{"compound": "As dangling-bond defect (backbonds to one As, one Ga and one In) with the dangling-bond As exchanged for Se, near the interface of Al2O3 on As-terminated In0.5Ga0.5As(001)", "system": "depth 1.3 Å in In0.5Ga0.5As from interface 2, between its lower As-terminated (001) face and Al2O3", "method": "TASK", "remark": "one site in one model; a metastable level in HSE06; the same calculation in HSE06 missed its lab check", "0/-1 trap level above the In0.5Ga0.5As valence band edge [eV]": 0.64, "-1/-2 trap level above the In0.5Ga0.5As valence band edge [eV]": 0.50}